With r2SCAN+U, we obtain for KNaCoO3 (C2/c) a mean Bader effective charge Q_B of K of 0.84 e, a mean Bader effective charge Q_B of Na of 0.87 e, a mean Bader effective charge Q_B of Co of 1.65 e and a mean Bader effective charge Q_B of O of -1.12 e.